Calculated properties

We ran PBE0-D3(BJ)//ωB97X-D3(BJ) on the initial complex of MoH2(O)Cl2 with BH3 on the gas-phase ligand-exchange pathway to MoH3(O)Cl + BH2Cl (singlet) (remark: not checked against measurements) and found that its H − H(separated reactants) at 298 K is -79.3 kJ mol⁻¹.
When the reactant-side complex on the gas-phase abstraction pathway from Ga(C2H5)3 + Cl to Ga(C2H4)(C2H5)2 + HCl (doublet) is calculated with ωB97M-V//ωB97X-D3(BJ) (remark: not checked against measurements), the H − H(separated reactants) at 298 K is -206.6 kJ mol⁻¹.
When the reactant complex of the gas-phase oxidative addition Ru(PhEt) + PH3 → RuH(PhEt)(PH2) (triplet; PhEt: ethylbenzene) is calculated with PBE0-D3(BJ)//ωB97X-D3(BJ) (ωB97X-V for some structures) (remark: not checked against measurements), the H − H(separated reactants) at 298 K is -156.3 kJ mol⁻¹.
We ran ωB97M-V//ωB97X-D3(BJ) on the reactant complex of the gas-phase abstraction Rh(Me-amd)(CO)2 + NH2 → Rh(CH3NC(CH2)NCH3)(CO)2 + NH3 (doublet; Me-amd: N,N'-dimethylacetamidinate) (remark: not checked against measurements) and found that its H − H(separated reactants) at 298 K is -16.5 kJ mol⁻¹.
We ran r²SCAN-D4//ωB97X-D3(BJ) on an intermediate in the gas-phase exchange of ligands between CuI and Al(CH3)2Cl to give CuCl and Al(CH3)2I (singlet, with both the old and the new bonds) (remark: not checked against measurements) and found that its H − H(separated reactants) at 298 K is -157.8 kJ mol⁻¹.
When the prereaction adduct in the vapor-phase silylation AlCl3 + Si2Cl6 → Al(SiCl3)Cl2 + SiCl4 (singlet) is calculated with ωB97M-V//ωB97X-D3(BJ) (remark: not checked against measurements), the H − H(separated reactants) at 298 K is -34.0 kJ mol⁻¹.
We ran ωB97M-V//ωB97X-D3(BJ) on the reactant complex of the gas-phase abstraction Rh(MeCp)(chd) + F → Rh(cyclo[C(CH2)CHCHCHCH])(chd) + HF (doublet; chd: 1,3-cyclohexadiene) (remark: not checked against measurements) and found that its H − H(separated reactants) at 298 K is -205.2 kJ mol⁻¹.
We ran r²SCAN-D4//ωB97X-D3(BJ) on the reactant complex of the gas-phase reaction MoH2Cp2 + Si(OCH3)(OSiH3)3 → MoH(CH3O)Cp2 + SiH(OSiH3)3 (singlet; second reactant: a molecular model of a methoxy group; surface modeled: silica) (remark: not checked against measurements) and found that its H − H(separated reactants) at 298 K is -27.0 kJ mol⁻¹.
We ran PW6B95-D3(BJ)//ωB97X-D3(BJ) on the product complex of the gas-phase ligand exchange Ir(hfac)(CO)2 + AlCl3 → IrCl(CO)2 + Al(hfac)Cl2 (singlet; hfac: hexafluoroacetylacetonate) (remark: not checked against measurements) and found that its H − H(separated reactants) at 298 K is -149.5 kJ mol⁻¹.
When the reactant complex of the gas-phase oxidative addition Ru(chd)(CO)2 + PH3 → RuH(PH2)(chd)(CO)2 (singlet; chd: 1,3-cyclohexadiene) is calculated with PBE0-D3(BJ)//ωB97X-D3(BJ) (remark: not checked against measurements), the H − H(separated reactants) at 298 K is -156.7 kJ mol⁻¹.
When the product complex for the gas-phase ligand-exchange reaction Hf(CH3O)4 + Zn(C2H5)2 → Hf(C2H5)(CH3O)3 + Zn(C2H5)(CH3O) (singlet) is calculated with PBE0-D3(BJ)//ωB97X-D3(BJ) (remark: not checked against measurements), the H − H(separated reactants) at 298 K is -49.8 kJ mol⁻¹.
We ran ωB97M-V//ωB97X-D3(BJ) on the reactant-side complex on the gas-phase abstraction pathway from Ta(CH3)3Cl2 + O to Ta(CH2)(CH3)2Cl2 + OH (triplet) (remark: not checked against measurements) and found that its H − H(separated reactants) at 298 K is -267.8 kJ mol⁻¹.
When the prereaction adduct in the vapor-phase silylation NiCl2 + SiHCl3 → Ni(SiCl3)Cl + HCl (triplet) is calculated with PW6B95-D3(BJ)//ωB97X-D3(BJ) (remark: not checked against measurements), the H − H(separated reactants) at 298 K is -31.6 kJ mol⁻¹.
We ran r²SCAN-D4//ωB97X-D3(BJ) on the initial complex of NiCl2 with Zn(C2H5)2 on the gas-phase ligand-exchange pathway to Ni(C2H5)Cl + Zn(C2H5)Cl (triplet) (remark: not checked against measurements) and found that its H − H(separated reactants) at 298 K is -20.0 kJ mol⁻¹.
We ran ωB97M-V//ωB97X-D3(BJ) on the prereaction adduct in the vapor-phase silylation MoBr4 + SiH2Cl2 → Mo(SiHCl2)Br3 + HBr (triplet) (remark: not checked against measurements) and found that its H − H(separated reactants) at 298 K is -12.4 kJ mol⁻¹.
We ran r²SCAN-D4//ωB97X-D3(BJ) on the product complex for the gas-phase ligand-exchange reaction RuO(CH3)2F2 + Al(CH3)3 → RuO(CH3)3F + Al(CH3)2F (singlet) (remark: not checked against measurements) and found that its H − H(separated reactants) at 298 K is -267.1 kJ mol⁻¹.
We ran r²SCAN-D4//ωB97X-D3(BJ) on the reactant-side complex on the gas-phase abstraction pathway from Al(CH3)3 + F to Al(CH2)(CH3)2 + HF (doublet) (remark: not checked against measurements) and found that its H − H(separated reactants) at 298 K is -371.9 kJ mol⁻¹.
We ran PBE0-D3(BJ)//ωB97X-D3(BJ) on the gas-phase complex formed between PtF6 and CH3CH(CH3)OH before protolysis releases HF and leaves Pt(CH3CH(CH3)O)F5 (triplet) (remark: not checked against measurements; strong spin-orbit coupling is left out) and found that its H − H(separated reactants) at 298 K is -147.4 kJ mol⁻¹.
When an intermediate formed when SiHCl3 oxidatively adds to Pt(CH3)2 in the gas phase to afford PtH(SiCl3)(CH3)2 (singlet, with both the old and the new bonds) is calculated with PBE0-D3(BJ)//ωB97X-D3(BJ) (remark: not checked against measurements), the H − H(separated reactants) at 298 K is -107.5 kJ mol⁻¹.
When an intermediate in the gas-phase exchange of ligands between Ir(CH3)F5 and Al(CH3)3 to give Ir(CH3)2F4 and Al(CH3)2F (quartet, whose only reacting bonds are the old Ir-F and the new Al-F) is calculated with PBE0-D3(BJ)//ωB97X-D3(BJ) (remark: not checked against measurements; strong spin-orbit coupling is left out), the H − H(separated reactants) at 298 K is -278.9 kJ mol⁻¹.
We ran r²SCAN-D4//ωB97X-D3(BJ) on the prereaction complex for gas-phase formation of Nb(HCOO)(CH3)2Cl2 and CH4 from Nb(CH3)3Cl2 and HCOOH by protonolysis (singlet) (remark: not checked against measurements) and found that its H − H(separated reactants) at 298 K is -33.0 kJ mol⁻¹.
When the product complex of the gas-phase ligand exchange Sb(N(CH3)2)3 + AlH3 → SbH(N(CH3)2)2 + AlH2(N(CH3)2) (singlet) is calculated with PW6B95-D3(BJ)//ωB97X-D3(BJ) (remark: not checked against measurements), the H − H(separated reactants) at 298 K is -224.7 kJ mol⁻¹.
When the reactant complex of the gas-phase abstraction Al(CH3CH(CH3)O)(CH3)2 + H → Al(CH3CH(CH3)O)(CH2)(CH3) + H2 (doublet) is calculated with PW6B95-D3(BJ)//ωB97X-D3(BJ) (remark: not checked against measurements), the H − H(separated reactants) at 298 K is -36.1 kJ mol⁻¹.
When the gas-phase complex formed between GaF3 and CH3C(O)OH before protolysis releases HF and leaves Ga(CH3C(O)O)F2 (singlet) is calculated with ωB97M-V//ωB97X-D3(BJ) (remark: not checked against measurements), the H − H(separated reactants) at 298 K is -156.6 kJ mol⁻¹.
We ran ωB97M-V//ωB97X-D3(BJ) on the reactant complex of the gas-phase ligand exchange Ru(CH2CHCH2)2(cod) + AlCl3 → Ru(CH2CHCH2)(cod)Cl + Al(CH2CHCH2)Cl2 (singlet; cod: 1,5-cyclooctadiene) (remark: not checked against measurements) and found that its H − H(separated reactants) at 298 K is -67.7 kJ mol⁻¹.
When the product complex of the gas-phase protolysis RuCp2 + CH3CH2OH → Ru(CH3CH2O)Cp + CpH (singlet) is calculated with PBE0-D3(BJ)//ωB97X-D3(BJ) (remark: not checked against measurements), the H − H(separated reactants) at 298 K is 140.2 kJ mol⁻¹.
We ran PBE0-D3(BJ)//ωB97X-D3(BJ) on the reactant complex of the gas-phase protolysis MoH2(EtCp)2 + HCl → MoH2(EtCp)Cl + EtCpH (singlet; EtCpH: 1-ethylcyclopentadiene) (remark: not checked against measurements) and found that its H − H(separated reactants) at 298 K is -40.9 kJ mol⁻¹.
When the product complex for the gas-phase protonolysis reaction Nb(CH3O)5 + HCl → Nb(CH3O)4Cl + CH3OH (singlet) is calculated with PBE0-D3(BJ)//ωB97X-D3(BJ) (remark: not checked against measurements), the H − H(separated reactants) at 298 K is -97.6 kJ mol⁻¹.
When the reactant complex of the gas-phase protolysis AlF3 + CH3SH → Al(CH3S)F2 + HF (singlet) is calculated with ωB97M-V//ωB97X-D3(BJ) (remark: not checked against measurements), the H − H(separated reactants) at 298 K is -103.8 kJ mol⁻¹.
When the reactant complex (RC) for the insertion reaction NiCl2 + SiHCl → Ni(SiHCl2)Cl in the gas phase (triplet) is calculated with PW6B95-D3(BJ)//ωB97X-D3(BJ) (remark: not checked against measurements), the H − H(separated reactants) at 298 K is -114.2 kJ mol⁻¹.
We ran PBE0-D3(BJ)//ωB97X-D3(BJ) on the prereaction complex for gas-phase formation of W(HCOO)(CH3)5 and CH4 from W(CH3)6 and HCOOH by protonolysis (singlet) (remark: not checked against measurements) and found that its H − H(separated reactants) at 298 K is -6.1 kJ mol⁻¹.
We ran r²SCAN-D4//ωB97X-D3(BJ) on the reactant complex of the gas-phase abstraction MoCp2Cl2 + SiH3 → MoCp2Cl + SiH3Cl (doublet) (remark: not checked against measurements) and found that its H − H(separated reactants) at 298 K is -9.9 kJ mol⁻¹.